First-principles data

Task: estimate the DFT-r2SCAN result for Li interstitial at the perfect screw dislocation in gallium arsenide [F-43m, no. 216] (Burgers vector 1/2⟨110⟩, line along ⟨110⟩, core structure: glide set, reconstructed with a double period, one defect per 16.0 Å of line).
Answer: distance from Li to its nearest atom (in the bulk, charge +1) 2.50 Å and Löwdin charge of Li (in the bulk, charge +1) 0.76 e

Q: What does DFT-r2SCAN give for lithium interstitial at the 90-degree Si-core basal-plane Shockley partial in silicon carbide [P63mc, no. 186] (4H polytype, Burgers vector 1/3⟨1-100⟩, line along ⟨11-20⟩, glide plane (0001), core structure: glide set, with the double-period reconstruction, one defect per 12.3 Å of line)?
A: The distance from Li to its nearest atom (in the bulk, charge +1) is 1.89 Å and the Löwdin charge of Li (in the bulk, charge +1) is 0.79 e.